Simulation summary

| formula | symmetry | method | remark | formation energy [eV atom⁻¹] |
|---|---|---|---|---|
| Nb6AlGa | Pm-3 | DFT (LDA) | doubtful: it includes the strain energy of another functional's geometry | -0.18 |